Si-CH3-capped amorphous SiO2 with 4.1 groups per nm², one impact of a neutral 25 eV Ar atom, incident along the normal, aimed at a point 0.1 Å from the highest Si atom, on a line that passes 1.28 Å from H 1.7 Å above the top and 1.40 Å from C 0.8 Å above the top, slab at 0 K / r2SCAN+rVV10 on r2SCAN geometries (remark: not checked against measurements; one trajectory, not a mean; a learned potential made the glass; too near zero to tell its sign) / lasting energy change (of the relaxed slab and whatever left it, at rest, over the untouched slab and the free projectile): 0.00 eV
mixed H/F-terminated Si(111) obtained by exchanging 5.2 H per nm² for F on the fully H-capped top Si atoms, one impact of a neutral 25 eV Ar atom, incident along the normal, aimed at a point 0.1 Å from the highest Si atom, on a line that passes 0.10 Å from H 1.5 Å above the top and 0.10 Å from Si at the top, slab at 0 K / r2SCAN+rVV10 on r2SCAN geometries (remark: not checked against measurements; one trajectory, not a mean) / lasting energy change (of the relaxed slab and whatever left it, at rest, over the untouched slab and the free projectile): 9.08 eV